DFT results

Crystal & Symmetry & Theory & Result \\
\hline
NaIF6 & R-3 & DFT (r2SCAN) & minimum I–F interatomic distance 2.00 Å; minimum Na–F interatomic distance 2.28 Å \\
Ba6TlSb2I3 & C2/m, monoclinic & r2SCAN+rVV10 & minimum Ba–Sb interatomic distance 3.42 Å; minimum Ba–Tl interatomic distance 3.45 Å; minimum Ba–I interatomic distance 3.63 Å \\
Y3MnO6 & Cmc21, orthorhombic & r2SCAN+U & minimum Mn–O interatomic distance 1.86 Å; minimum Y–O interatomic distance 2.21 Å \\
GdPtSn & P-62m & DFT (r2SCAN) & minimum Pt–Sn interatomic distance 2.80 Å; minimum Gd–Pt interatomic distance 3.05 Å \\